DFT results

HSE06@PBE predicts that a two-dimensional crystal of InTeI has an electron affinity of 3.94 eV.